Calculated properties

[HSE06] HZO (HfZrO4) in Pc, Si_{Hf}-Sc_{Hf}, polar orthorhombic phase, Hf and Zr in alternate (001) planes, charge 0, spin 1/2, about C1 symmetry, nucleus: Hf with 7 O at 2.10 to 2.23 Å, 3.63 Å from the atom with the most spin (remark: a lower, rearranged state exists): Voronoi atomic spin population ρ = -0.001 electrons, d-orbital spin population in the atom's PAW sphere = -0.001 electrons
[LC-ωPBE-D3(BJ)/SMD//B3LYP-D4] aqueous reaction H2O + C2H8O2Si2 (SMILES O[Si]1(O)C[SiH2]C1) → Si(OH)3(CH2SiH2CH3), 1 M undissociated species in pure water, implicit solvent only (remark: checked against only a few measurements): Gibbs free energy of reaction at 25 °C = -149.1 kJ mol⁻¹
[HSE06 + transition-state theory with r2SCAN prefactors] a-Ga2O3:O_i, site mean (remark: a learned potential made the glass; not checked against measurements; a lower hop is often missed): log10 k_hop for the excess oxide ion by its lowest-barrier hop, k in s⁻¹, q = -2, 100 °C = 0.1, log10 k_hop for the excess oxide ion by its lowest-barrier hop, k in s⁻¹, q = -2, 250 °C = 3.8, log10 k_hop for the excess oxide ion by its lowest-barrier hop, k in s⁻¹, q = -2, 400 °C = 5.9
[RPBE//rev-vdW-DF2] reaction W(CO)6(g) + chd(g) → W(s) + C6H6(g) + 1/2 CHCCHCHCCH(g) + 3 CO2(g), chd: 1,3-cyclohexadiene (remark: this method missed its lab check, putting depositions too far uphill): electronic energy of reaction = -0.22 eV, Gibbs free energy of reaction at 200 °C and 1 bar partial pressure of each gas = -1.64 eV, Gibbs free energy of reaction at 300 °C and 1 bar partial pressure of each gas = -1.92 eV, Gibbs free energy of reaction at 400 °C and 1 bar partial pressure of each gas = -2.20 eV
[harmonic transition-state theory on RPBE//rev-vdW-DF2] reaction Ru(C2H5)Cp(CO)2* + O* → Ru(C2H4)Cp(CO)2* + OH* on Ru(10-15) (remark: an adsorbate's ring lies on the surface, and has nearly left its metal): log10 of the reverse reaction rate per site in s⁻¹ at unit coverages and 300 °C = -13.8
[RPBE//rev-vdW-DF2] the reaction CH3OH* → CH3* + OH* on Ir(111) precovered with 2.9 CH2CHCH2 per nm², 1.03 nm² cell (remark: the program warned about an electronic state; a lower path, on which other bonds change too, may exist): Ea,rev (from separately adsorbed products) = 1.99 eV, TS energy vs. gas-phase reactant = 2.60 eV
[HSE06] SiO2 on (110)-oriented Si0.75Ge0.25 strained to match the silicon lattice, Si atom (bonded to 1 F at 1.58 Å and 3 O at 1.60 to 1.61 Å; bonded to the added F; 5.9 Å into the amorphous SiO2 from the interface) at an O dangling bond (backed by one Si) with F in place of the O (charge 0; 5.8 Å into the amorphous SiO2 from the interface) in a stack (remark: one small model of the interface): IAO atomic charge of silicon in the electronic ground state = 1.91 e
[r2SCAN] rocksalt AlN co-doped with 8.33% Ti on the cation sublattice and 8.33% C on the anion sublattice, cell and ions relaxed to zero stress, single Al44Ti4C4N44 SQS cell (remark: the same calculation in r2SCAN+rVV10 missed its lab check): energy difference from the wurtzite phase, E − E_wurtzite = 293.4 meV per formula unit
[TASK] V_O near an interface of Al2O3/SiO2/Si(001), 2.6 Å deep in a-SiO2 on the lower Si(001) face, interface 4, 2 Si neighbours (remark: one site in one model; one charge is only metastable; the defect moves or rebonds away from this site; the same calculation in HSE06 missed its lab check): E(+2/0) − EV, with EV of Si = -0.43 eV, E(+1/0) − EV, with EV of Si = -0.95 eV
[PBEsol on r2SCAN geometries] zirconium diboride (ZrB2) in P6/mmm, vacancy-mediated hafnium diffusion, occupying the Zr lattice site, associated with a missing Zr atom (remark: the same calculation in r2SCAN missed its lab check; may not be converged with the cell's size): Ea for diffusion at constant cv = 6.30 eV
[r2SCAN on r2SCAN+rVV10 geometries] bare bixbyite In2O3(111), Cl atom (bonded to O of the surface) of reacted Cl2 (split into Cl (on O) and Cl (on In)), coverage 0.56 per nm² (remark: other products may be lower; less sure, as electrons probably drifted into a level that the hole pulls down): Bader charge of Cl with the core hole (hole charge included) = 0.55 e, increase in the adsorbate's Bader electron population with the core hole (an overestimate of the charge transfer) = 0.63
[DD-r2SCAN] β-silicon nitride in P63/m, C_{Si}, spin magnetic moments of 0 and 1 μB in charge states -2 and -3, respectively (remark: one charge is never the lowest (negative U); such values missed their lab check): energy released on relaxing charge state -2 from the equilibrium geometry of charge state -3 to its own = 1.80 eV
[r2SCAN] a-In-Zn-O (cation ratio In:Zn = 1:2), O atom (bonded to 1 In and 3 Zn; 2.96 Å from the defect) at an O vacancy (charge 0; the missing O was bonded to 2 In and 2 Zn; nearest metals In at 1.8 Å, Zn at 1.8 Å, Zn at 2.5 Å, In at 2.7 Å and Zn at 3.1 Å) (remark: not checked against measurements; a learned potential made the glass; with the core hole its sign may differ): initial-state chemical shift of the O 1s binding energy from its mean in the defect-free film = 0.11 eV, O 1s binding energy shift without final-state effects, relative to the same atom in the absence of the defect = 0.28 eV
[r2SCAN] Si3Ge (P-4m2) with N on 0.521% of the Si sites (1.9×10²⁰ cm⁻³), ordered alloy, periodic array of neutral dopants, site beside 4 Si, at the undoped r2SCAN lattice, site symmetry m (remark: not checked against measurements): average N nearest-neighbor distance = 2.175 Å, smallest interatomic separation between N and its nearest neighbors (NN) = 1.839 Å, longest first-neighbour distance around the nitrogen atom = 3.169 Å, shift of N away from its nominal lattice site = 0.61 Å, net magnetisation per impurity atom = 1 Bohr magnetons, mean radius R1 of the replaced atom's first coordination shell in the dopant-free host = 2.362 Å
[PBEsol on r2SCAN geometries] an extra Ru atom in amorphous SiOCN with 11% H, charge 0, mean over cells (remark: not checked against measurements; the glass is a bond-switching model; a saddle is unconfirmed; an electronic state is unsure; a lower path may be missing): migration barrier over 10 Å from the lowest-energy site = 2.35 eV
[binary-encounter-Bethe (BEB) theory on G0W0 levels//ωB97X-D3(BJ)] gaseous GaMe2(NC4H8), name: dimethyl(pyrrolidino)gallium (remark: not checked against measurements): E(σ_max) for electron-impact ionization = 73 eV